Calculated properties

We ran r2SCAN on Fe7Y3B2 in R-3m, rhombohedral and found that its Fermi-level density of states is 0.32 per eV per atom.

When AlY2Si in P2_1/m, monoclinic is calculated with r2SCAN, the Fermi-level density of states is 0.35 per eV per atom.

We ran r2SCAN on Fe2TiSc in P4/mmm, tetragonal and found that its Fermi-level density of states is 0.98 per eV per atom.

We ran r²SCAN+U on PtCoO4 in P2_1/c, monoclinic and found that its Fermi-level density of states is 0.36 per eV per atom.